Computed values

a shorted capacitor of wurtzite Zn0.67Mg0.33O (0001) between C-ended TiC(111) electrodes, 8 cation planes thick, ordered alloy with zigzag chains of the rarer cation, rock-salt TiC strained to fit the film, single domain; r²SCAN+rVV10 (remark: not checked against measurements; the electrode is strained by up to 6.1%; an electrode reconstructed; an interface reacted); out-of-plane polarisation at the film centre normalised to the bulk value: 95 %
short-circuited RhAl/PbZr0.5Ti0.5O3/RhAl (001) heterostructure with Rh-terminated RhAl and with PbZr0.5Ti0.5O3 in the tetragonal P4mm phase, 17 cation planes thick, ending in (Zr,Ti)O2, ordered alloy, CsCl-type RhAl strained to fit the film, abrupt single-domain model; r²SCAN+rVV10 (remark: not checked against measurements; the electrode is strained by up to 5.2%; carriers spilled into the film in r2SCAN+rVV10, so barriers and fields reflect a pinned band edge, not the interface); out-of-plane polarisation at the film centre normalised to the bulk value: 88 %
shorted capacitor of tetragonal (P4mm) PbZr0.5Ti0.5O3 (001) between Ru(0001) electrodes, 11 cation planes thick, ending in (Zr,Ti)O2, ordered alloy, hcp Ru strained to fit the film, abrupt single-domain model; r²SCAN+rVV10 (remark: not checked against measurements); out-of-plane polarisation at the film centre normalised to the bulk value: 97 %
shorted capacitor of wurtzite Al0.67Sc0.33N (0001) on Pt(111) and under Pd(111), 8 cation planes thick, ordered alloy with zigzag chains of the rarer cation, fcc Pt and fcc Pd strained to fit the film, abrupt single-domain model, polarized toward the top interface; r²SCAN+rVV10 (remark: not checked against measurements); out-of-plane polarisation at the film centre normalised to the bulk value: 100 %
a shorted capacitor of polar (Pca21) Hf0.5Zr0.5O2 (001) between Mo(110) electrodes, 8 cation planes thick, ordered alloy, bcc Mo strained to fit the film, single domain, polarization counted from cubic fluorite, with Ge in place of all the outermost cations at its top interface, polarized away from the top interface; r²SCAN+rVV10 (remark: not checked against measurements; an interface reacted; the film became distorted at an interface); out-of-plane polarisation at the film centre normalised to the bulk value: 75 %
polar orthorhombic Hf0.5Zr0.5O2(111) thin film (space group Pca2_1) with iridium (111) top and bottom electrodes shorted together, 6 cation planes thick, ordered alloy, fcc Ir strained to fit the film, abrupt single-domain model, polarization counted from cubic fluorite, with 1 O removed for each outermost cation at its top interface, polarized away from the top interface; r²SCAN+rVV10 (remark: not checked against measurements); out-of-plane polarisation at the film centre normalised to the bulk value: 120 %
a shorted capacitor of wurtzite Al0.86B0.14N (0001) between MoSi2(110) electrodes, 8 cation planes thick, ordered alloy with zigzag chains of the rarer cation, tetragonal MoSi2 strained to fit the film, abrupt single-domain model; r²SCAN+rVV10 (remark: not checked against measurements; an electrode reconstructed); out-of-plane polarisation at the film centre normalised to the bulk value: 100 %
Rh(111)/w-Al0.86Sc0.14N(0001)/Rh(111) capacitor in short circuit, 8 cation monolayers, chemically ordered with zigzag rows of the minor cation, single-domain state, abrupt contacts to fcc Rh strained onto the film; r²SCAN+rVV10 (remark: not checked against measurements); out-of-plane polarisation at the film centre normalised to the bulk value: 100 %